We ran harmonic transition-state theory on r2SCAN+rVV10//rev-vdW-DF2 on the reaction Rh(EtCp)(cod)* → Rh(cyclo[CH2CH2CHCHCH2CHCHCH])(EtCp)* + H* on Rh(111) (cod: 1,5-cyclooctadiene) (remark: the same calculation in rev-vdW-DF2 missed its lab check on barriers; the slab's lower magnetic state isn't used) and found that its log10 of the forward rate constant in s⁻¹ at 200 °C is 7.1, its log10 of the forward rate constant in s⁻¹ at 300 °C is 8.1, its log10 of the forward rate constant in s⁻¹ at 400 °C is 8.8, its log10(k_rev/s⁻¹) at 300 °C, per site at unit coverages is -11.1 and its log10 γ at 300 °C, γ = reaction probability per gas-surface collision is 0.0. We ran PBEsol on HSE06 geometries on the complex formed by a silicon vacancy and a carbon antisite on the silicon site (V_Si–C_Si) in 4H-carborundum (No. 186) (4H polytype, charge -3, spin 1/2, on the hexagonal site of Si and the quasi-cubic site of Si, about Cs symmetry, nucleus: C with 3 Si at 1.77 to 1.78 Å, 3.42 Å from the atom with the most spin, mean of 2 alike) and found that its carbon-13 contact hyperfine coupling is 11.6 MHz, its ¹³C anisotropic hyperfine parameter b (A∥ = a + 2b) is 5.13 MHz and its integrated spin magnetization in the atom's Voronoi volume is 0.058 electrons. We ran DD-r2SCAN on interstitial hydrogen (H_i) in zinc-blende SiGe (No. 216) (ordered alloy, lowest-energy configuration for each charge state) (remark: not checked against measurements) and found that its relaxation volume at charge -1, Fermi level at the top of the valence band is 1.7 Å3, its defect relaxation volume in charge state -1 at E_F = E_CBM is 4.4 Å3, its dΔE_f/dε for (001) in-plane biaxial strain (positive in tension), q = -1, ε_F = 0 at the VBM is -12 meV/%, its dE_f/dε for uniaxial stress ∥ [110] (ε > 0 in tension, q = -1, E_F = E_VBM, min. over orientations) is -12 meV/% and its upper limit over orientations of the formation energy vs. tensile strain slope, uniaxial stress along [110], charge -1, Fermi energy at the valence band edge is 1 meV/%. When a free-standing (100) film of 8 cation layers cut from anatase (I41/amd) TiO2 (2×1 cell, with 10 H2O taken up on each face per 72 Å² cell) is calculated with r2SCAN+rVV10 (remark: the same calculation in HSE06 missed its lab check; some molecules are loosely bound and turn easily; sensitive to the arrangement of H; the k-mesh can miss a band edge), the bulk-referenced ionization potential (average of the two surfaces) is 6.38 eV. When the complexation of aqueous [Zr(OH)4(H2O)2] by NH3 to form [Zr(NH3)(OH)4(H2O)] with loss of H2O is calculated with r2SCAN-D4/SMD//B3LYP-D4 with no outer waters (remark: not checked against measurements, and ωB97M-V/SMD's mean absolute error on binding constants is 8.1 log units), the log_10 K (25 °C) is 2.4. We ran ωB97X-D3(BJ) on gaseous AuBr3⁻ (doublet, anion of: gold tribromide) and found that its zero-point vibrational energy (ZPVE) is 0.051 eV. We ran ωB97M-V//r2SCAN+rVV10 on 3-hexyne adsorbed on amorphous HfO2 with 6.7 OH per nm² (undissociated, 0.84 molecules/nm²) (remark: not checked against measurements; one small patch, and a learned potential made the glass) and found that its adsorption energy, defined as E(adsorbate/surface) − E(surface) − E(free adsorbate) is -1.08 eV. When the gas-phase reaction CrCp(CO)2(NO) → Cr(CO)2(NO) + Cp is calculated with r2SCAN-D4//PBE0-D3(BJ) (remark: not checked against measurements; the functionals disagree widely), the BDE_298 is 469.1 kJ mol⁻¹. When an O atom (in O2; bonded to O, and to Si of the surface) of reacted O2 (split into O (on N) and O (on Si)) on NH2/NH-terminated a-Si3N4 (4.3 NH2 nm⁻², 4.3 NH nm⁻²) (surface coverage 0.86 nm⁻²) is calculated with r2SCAN ΔSCF on r2SCAN+rVV10 geometries (remark: its lab check passed, but had no case like this; one small patch, and a learned potential made the glass; the surface is metastable, as it has a lower form; other products may be lower; less sure, as electrons probably drifted into a level that the hole pulls down), the O 1s XPS binding energy referred to the vacuum level of the surface before adsorption and calibrated to a single measured peak is 534.45 eV. We ran PBEsol + transition-state theory with r2SCAN vibrations on the Lu adatom on Lu-terminated CrB-type LuSi(010) (ideal cut, lowest-energy termination) (remark: the same calculation in r2SCAN missed its lab check on pure metals' adatoms; uses lower magnetic states in which it wasn't relaxed; this ideal face wouldn't be stable in equilibrium) and found that its log10 D_defect (cm²/s) at 300 °C, ⊥ [001] is -10.4, its log10 of the mass-transfer surface diffusivity δ_s·D_s in cm^3/s across [001] at 100 °C, stoichiometric composition is -55.5, its log10 of the mass-transfer surface diffusivity δ_s·D_s in cm^3/s across [001] at 300 °C, stoichiometric composition is -39.2 and its log10 of the mass-transfer surface diffusivity δ_s·D_s in cm^3/s across [001] at 400 °C, stoichiometric composition is -34.7. When atomic N on the stepped Ir(211) surface (N coverage 1.4 atoms/nm², lowest-energy site) is calculated with rev-vdW-DF2, the maximum relaxation distance of any host atom is 0.17 Å and the host deformation energy is 0.35 eV. We ran r2SCAN meta-GGA on an In atom (bonded to 5 O; 2.53 Å from the defect) at an O vacancy holding one H (charge -1; as H on metal; the missing O was bonded to 3 In and 1 Zn; nearest metals Zn at 1.8 Å, In at 1.8 Å, In at 2.2 Å, Zn at 2.9 Å and In at 3.2 Å) in a-In-Zn-O (cation ratio In:Zn = 2:1) (remark: such values missed their lab check, which had only other elements; a learned potential made the glass; it may ionize in a larger cell; metals trap two of the electrons, and in HSE06 such forms are almost never as stable as charge +1; the sign means little, as η is near 1) and found that its quadrupole coupling constant C_Q of ¹¹⁵In is 69 MHz and its asymmetry parameter η of the electric field gradient tensor is 0.94. We ran HSE06 hybrid DFT on oxygen vacancy near the a-Al2O3/a-InGaZnO4 interface (6.4 Å deep in the a-InGaZnO4 layer measured from interface 1, bonded to 2 In and 2 Zn) (remark: one site in one model; one charge is only metastable; the glass itself may hold the carrier; the defect moves or rebonds away from this site; not converged with the cell's size; a lower structure may be missing; this method missed its lab check) and found that its ε(+2/+1) − E_VBM, a-InGaZnO4 is 3.53 eV, its depth of the (+2/+1) defect level below the conduction band edge of amorphous InGaZnO4 is -0.91 eV, its ε(+2/+1) − E_VBM, a-Al2O3 is 3.08 eV, its depth of the (+2/+1) defect level below the conduction band edge of amorphous Al2O3 is 2.36 eV, its ε(+2/0) − E_VBM, a-InGaZnO4 is 2.97 eV and its depth of the (+2/0) defect level below the conduction band edge of amorphous InGaZnO4 is -0.35 eV. When zirconium-site rhodium (Rh_Zr) in zirconium oxide (No. 29) is calculated with DD-RSH-CAM (remark: less sure for a partly filled d or f shell; the carriers may be the host's own; a charge may not be stable), the (3+/2+) CTL above the VBM is 0.46 eV and the (3+/2+) CTL below the CBM is 6.01 eV. When cleavage of the Si–O bond in Si(CH3)2F-OSiH3, a molecular model of low-k organosilicate glass, by aqueous HF (3 additional explicit H₂O, etchant at 1 mol L⁻¹, associative reaction path) is calculated with PBE0-D3(BJ)/SMD//B3LYP-D4 (remark: this method missed its lab check), the maximum Gibbs energy rise from the reactants or any minimum to a later transition state at 25 °C is 71.6 kJ mol⁻¹ and the log₁₀(k_TST/s⁻¹) per bond (25 °C, [etchant] = 1 M) is 0.3. When an O atom (bonded to 1 In, 2 Ga and 1 Zn; 3.21 Å from the defect) at interstitial H (charge -1; as H on metal; nearest metals Zn at 1.6 Å, Ga at 1.8 Å, Ga at 2.7 Å, Ga at 3.4 Å and Ga at 3.4 Å) in amorphous multicomponent oxide with In, Ga and Zn cations in a mole ratio of 1:4:1 is calculated with r2SCAN meta-GGA (remark: not checked against measurements; a learned potential made the glass; usually not the lowest form at this charge; without the cell's charged background, about 0.2 eV higher per unit of positive charge; with the core hole its sign may differ), the initial-state contribution to the O 1s binding energy shift from the average over O atoms in the defect-free film is -0.21 eV and the initial-state O 1s core-level binding energy shift relative to the same atom in the defect-free structure is -0.14 eV.